DFT results

Cu$_4$Co$_3$Sc$_2$ (space group Fmmm, No. 69); r²SCAN; formation energy -0.2 eV per atom
Y3Sc2InN6 (space group C2/m), (100) surface, 5.0 Å film; HSE06; calculated smallest direct gap 0.200 eV